Crystal, Symmetry, Functional, net magnetic moment μ [μB/atom]
lutetium indium oxide (LuInO3), Ibca, r²SCAN, 0.00
Mn3Au11, C2/m, r²SCAN, 0.00
magnesium manganese telluride (MgMnTe2), P-4m2, r²SCANh, 0.00
CoAl6 intermetallic, Cmcm, OFR2, 0.00